Compound; Case; Functional; Remark; Result
α-aluminum oxide; As incorporated on the Al sublattice (As_Al), charge +1, spin 1/2, about C3 symmetry, nucleus: Al with 6 O at 1.85 to 1.97 Å, 3.54 Å from the atom with the most spin, mean of 3 alike; HSE; "this charge is never the stable one; the sign means little, as η is near 1"; "quadrupole coupling eQVzz/h of ²⁷Al 2.01 MHz; field-gradient asymmetry η 0.94"
aluminum nitride; aluminum–nitrogen divacancy (v_Al–v_N), charge +1, spin 1/2, about C1 symmetry, nucleus: Al with 4 N at 1.86 to 1.89 Å, 1.86 Å from the atom with the most spin; DD-PBE0 on HSE06 geometries; -; "quadrupole coupling eQVzz/h of ²⁷Al -3.02 MHz; net spin on the atom (in its Voronoi cell) 0.002 electrons"